Rb2UBr6 (space group #225), +1.5% (001) biaxial strain / r2SCAN meta-GGA / average volume per atom 37.6 Å3/atom